Computed values

DFT-r2SCAN predicts that AlNO<sub>4</sub> (P3<sub>1</sub>21, trigonal) (shear strain of +1.5% between the [0001] and [1-100] directions) has a conduction-band effective mass of 0.58 m0.
PET-OMAD-S (machine-learned potential) gives Ti<sub>3</sub>VWC<sub>5</sub> (R3m, rhombohedral) (shear strain of +3% between the [0001] and [1-100] directions) a strain-induced change in total energy of 5.156 meV/atom and a shearing stress (τ) of 5.821 GPa.
CHGNet 0.3.0 (machine-learned potential) gives Li<sub>4</sub>FeCo<sub>3</sub>O<sub>8</sub> (R-3m, rhombohedral) a V/N of 8.5 Å³/atom.
PW91 gives RbNb<sub>2</sub>O<sub>6</sub> (Fd-3m, cubic) (remark: doubtful: it includes the strain energy of another functional's geometry) an E<sub>form</sub> of -2.28 eV per atom.